r²SCAN+U predicts that MgV4O9 in #85 has an energy of formation of -2.52 eV per atom. r2SCAN gives CaGe(BO3)2 in #148 a bulk modulus of 143 GPa. Boltzmann equation in r²SCAN gives Ge2N3H in #36 a mean width of the phonons, as a share of their frequency, at 300 K by the Boltzmann equation in r2SCAN of 10.32 %. HSE06+D3 gives stibioclaudetite (SbAsO3) a theoretical band gap of 4.46 eV. HSE06+D3 predicts that CdZn3S4 in P-43m has a volume of 20.4 Å³ per atom. r²SCAN+U+rVV10 predicts that TiSn2O6 in #136 has an energy of formation of -2.40 eV per atom. HSE06 gives Zn5Se4S in #156 (remark: or more) a hole mass in HSE06, in the heaviest direction of 50 mₑ. linear response in r²SCAN predicts that Ti3ON in #161 has an electron-phonon coupling λ of 0.67. r2SCAN gives KCuZrS3 in Cmcm a shear modulus of 28 GPa and a Young's modulus of 68 GPa. Boltzmann equation in r²SCAN gives Sr3AsP in #14 a share of the lattice thermal conductivity that is tunnelling between modes at 300 K by the Boltzmann equation in r2SCAN of 16.57 %, a ratio of the best direction's lattice thermal conductivity to the worst's at 300 K by the Boltzmann equation in r2SCAN of 1.34, a lattice thermal conductivity in its worst direction at 300 K by the Boltzmann equation in r2SCAN of 1.15 W/(m K), a mean width of the phonons, as a share of their frequency, at 300 K by the Boltzmann equation in r2SCAN of 2.32 % and a mean lattice thermal conductivity in r2SCAN at 300 K of 1.39 W/(m K). a learned potential, harmonic, on a structure that the potential relaxed and DFT didn't gives Hf4SnC3 in #194 (element: Hf) a lowest optical phonon at Γ (negative if imaginary) by a learned potential of 37 cm⁻¹, a highest phonon at Γ without the LO shift by a learned potential of 647 cm⁻¹, a lowest phonon among the waves that double the cell (negative if imaginary) by a learned potential of 22 cm⁻¹, a most imaginary phonon (negative, or 0 if there is none) by a learned potential of 0 cm⁻¹, a top of the phonon spectrum by a learned potential of 670 cm⁻¹ and a mean phonon frequency by a learned potential of 307 cm⁻¹. r2SCAN predicts that the (112) surface of HfIrAl5 in P4/mmm has a surface energy of 1.47 J/m². r2SCAN predicts that a (10-2)-oriented MnFeSi2 surface in #4 has a work function of 4.46 eV. HSE06 predicts that Rb2Sn2S3 in #14 has a theoretical band gap of 2.48 eV. a photodiode's simulation (drift-diffusion, with HSE06's gap and AMSET on r²SCAN's bands) predicts that m-Li2ZrO3 has a photodiode bandwidth of 2.82 GHz, a bandwidth-efficiency product of 2.82 GHz, a saturation current density of 629.3 A/cm² and a quantum efficiency at 193 nm of 100 %. r2SCAN gives K4ThO4 in #2 a net moment of 0.00 μB per atom.